C1 Ca1 Fe2 Si1 [#63]
functional: DFT (r2SCAN)
plasma frequency: 2.44 eV
rms Fermi velocity: 2.58 ×10⁵ m/s
resistivity times mean free path: 24.3 ×10⁻¹⁶ Ω m²
lowest plasma frequency: 1.33 eV
highest plasma frequency: 3.22 eV
resistivity times mean free path along best axis: 14.7 ×10⁻¹⁶ Ω m²

tetragonal PdBi2
functional: r2SCAN+rVV10
plasma frequency: 6.46 eV
rms Fermi velocity: 9.76 ×10⁵ m/s
resistivity times mean free path: 12.2 ×10⁻¹⁶ Ω m²
lowest plasma frequency: 5.67 eV
highest plasma frequency: 6.82 eV
resistivity times mean free path along best axis: 11.3 ×10⁻¹⁶ Ω m²

Ga2 La5 [#72]
functional: DFT (r2SCAN)
plasma frequency: 2.46 eV
rms Fermi velocity: 2.65 ×10⁵ m/s
resistivity times mean free path: 23.1 ×10⁻¹⁶ Ω m²
lowest plasma frequency: 2.01 eV
highest plasma frequency: 3.17 eV
resistivity times mean free path along best axis: 15.0 ×10⁻¹⁶ Ω m²

C3 Nb4 Si3 Ti2 [#15]
functional: DFT (r2SCAN)
plasma frequency: 4.00 eV
rms Fermi velocity: 4.15 ×10⁵ m/s
resistivity times mean free path: 14.8 ×10⁻¹⁶ Ω m²
lowest plasma frequency: 3.16 eV
highest plasma frequency: 4.40 eV
resistivity times mean free path along best axis: 12.8 ×10⁻¹⁶ Ω m²

PtZnSn [Pnma]
functional: DFT (r2SCAN)
plasma frequency: 6.35 eV
rms Fermi velocity: 9.17 ×10⁵ m/s
resistivity times mean free path: 11.8 ×10⁻¹⁶ Ω m²
lowest plasma frequency: 6.01 eV
highest plasma frequency: 6.93 eV
resistivity times mean free path along best axis: 10.2 ×10⁻¹⁶ Ω m²

In1 Rh5 Si2 Y2 [#127]
functional: DFT (r2SCAN)
plasma frequency: 3.35 eV
rms Fermi velocity: 5.10 ×10⁵ m/s
resistivity times mean free path: 23.6 ×10⁻¹⁶ Ω m²
lowest plasma frequency: 1.82 eV
highest plasma frequency: 5.21 eV
resistivity times mean free path along best axis: 10.4 ×10⁻¹⁶ Ω m²

PtAu2Zn [P4/mmm]
functional: DFT (r2SCAN)
plasma frequency: 5.07 eV
rms Fermi velocity: 9.65 ×10⁵ m/s
resistivity times mean free path: 19.3 ×10⁻¹⁶ Ω m²
lowest plasma frequency: 3.73 eV
highest plasma frequency: 5.62 eV
resistivity times mean free path along best axis: 15.8 ×10⁻¹⁶ Ω m²

Ag1 Mg2 Sr1 [#63]
functional: DFT (r2SCAN)
plasma frequency: 4.47 eV
rms Fermi velocity: 6.22 ×10⁵ m/s
resistivity times mean free path: 16.9 ×10⁻¹⁶ Ω m²
lowest plasma frequency: 3.60 eV
highest plasma frequency: 4.87 eV
resistivity times mean free path along best axis: 13.9 ×10⁻¹⁶ Ω m²